Simulation summary

According to r2SCAN, tetragonal Rb2LiPdF6 (space group I4/mmm) has an average spin moment per Pd atom including induced moments of 1 μB.
According to r2SCAN+U, tetragonal CoTaNbO6 (space group P42nm) has an average spin moment per Co atom including induced moments of 3 μB.
At the r2SCAN+U level, monoclinic Ca2MnO3(PO4) (space group Cm) shows an average spin moment per Mn atom including induced moments of 2 μB.
At the r2SCAN+rVV10 level, monoclinic CrPSe3S (space group C2/m) shows an average spin moment per Cr atom including induced moments of 3 μB.
At the r2SCAN level, trigonal AcCoOsO6 (space group P312) shows an average spin moment per Os atom including induced moments of 1.98 μB.
According to r2SCAN, orthorhombic NbFeP2 (space group Pnma) has an average spin moment per Fe atom including induced moments of 1.82 μB.
At the r2SCAN+U level, monoclinic Na2VF5 (space group C2/c) shows an average spin moment per V atom including induced moments of 2 μB.
At the r2SCAN level, cubic dicesium lithium hexacyanochromate(III) (Cs2LiCr(CN)6) (space group Fm-3m) shows an average spin moment per Cr atom including induced moments of 3 μB.
At the r2SCAN+U level, spinel nickel germanate shows an average spin moment per Ni atom including induced moments of 2 μB.
At the r2SCAN level, orthorhombic ErCoSn (space group Pnma) shows an average spin moment per Co atom including induced moments of 1.29 μB.
At the r2SCAN+U level, brannerite-type copper metavanadate (space group C2/m) shows an average spin moment per Cu atom including induced moments of 1 μB.
At the r2SCAN+rVV10 level, monoclinic C7H7CuNO6 (space group C2/c) shows an average spin moment per Cu atom including induced moments of 1 μB.
At the r2SCAN level, monoclinic Cu2FeBr6 (space group C2/c) shows an average spin moment per Fe atom including induced moments of 3.99 μB.
At the r2SCAN level, orthorhombic CuPd2PtO6 (space group Cmmm) shows an average spin moment per Cu atom including induced moments of 0.89 μB.
According to r2SCAN, T′-phase praseodymium cuprate has an average spin moment per Cu atom including induced moments of 0.59 μB.
At the r2SCAN+U level, Rb3PbNi2F9 (space group P-3m1) shows an average spin moment per Ni atom including induced moments of 2 μB.
At the r2SCAN+U level, orthorhombic YWO4 (space group Cmmm) shows an average spin moment per W atom including induced moments of 1 μB.
According to r2SCAN, La2FeRhSi2 (space group P-4m2) (remark: With all its spins parallel, the crystal lies 21 meV per spin above this order in r2SCAN, which is far less than in the model. So its spins don't follow the model, and none of these values can be relied on) has an average spin moment per Fe atom including induced moments of 1.94 μB.
According to r2SCAN, V8Mn (space group I4/mmm) has an average spin moment per Mn atom including induced moments of 1.29 μB.
At the r2SCAN+U level, tetragonal PdCrSbO6 (space group P42nm) shows an average spin moment per Cr atom including induced moments of 3 μB.
At the r2SCAN+U level, tetragonal FeTiWO6 (space group P42nm) shows an average spin moment per Fe atom including induced moments of 4 μB.
At the r2SCAN level, GdTi2O5 (space group Pbam) shows an average spin moment per Gd atom including induced moments of 6.98 μB.
At the r2SCAN level, tetragonal Ba2SrOsO6 (space group I4/m) shows an average spin moment per Os atom including induced moments of 1.89 μB.
According to r2SCAN, orthorhombic KPt2F11 (space group Ibam) has an average spin moment per Pt atom including induced moments of 1 μB.